Calculations on a neutral Ga antisite on the Co site in trigonal Sc₃RuCo₂Ga₃ [P31m] (27-atom cell) with r²SCAN yield a density of states within about 0.4 eV of the Fermi energy of 0.679 states/eV per atom, a spin polarisation in the vicinity of the Fermi level of -16.13 %, a total spin moment per cell of 2.845 Bohr magnetons and a highest spin magnetic moment among all atomic sites of 1.226 Bohr magnetons.
With HSEsol, we obtain for the (010) monoclinic Li₂TiO₃ surface [C2/c] (8.6 Å film) an electron affinity χ of 3.8 eV.
Calculations on rhombohedral TiBi₂FeO₆ [R3] with PBEsol+DMFT yield a highest long-lived on-site d-electron moment in the paramagnetic (PM) phase of 3.835 Bohr magnetons and a highest instantaneous on-site magnetic moment of the d electrons of 3.859 Bohr magnetons.
Calculations on MgTlF₃ fluoroperovskite with GGA-PBEsol yield a calculated largest energy gap near the Fermi level of 4.051 eV and a calculated energy of the lowest unoccupied state relative to the highest occupied state of 4.051 eV.
With GGA-PBEsol, we obtain for tetragonal DyRh₂Si₂ [I4/mmm] a magnetization M of 1.0 μB per atom.
Calculations on the (100) orthorhombic InAlAsSb surface [Pmmn] (17.5 Å film) with GAM (remark: doubtful) yield a density of states within about 0.2 eV of the Fermi energy of 0.371 states/eV per atom.
With PBEsol+U+SOC, we obtain for orthorhombic MoInO₄ [Cmmm] a magnetization M of 0.2 μB per atom.
With r2SCAN+D3(BJ), we obtain for Ga2TeSe [C2/m] (remark: doubtful) a me* of 0.31 m0.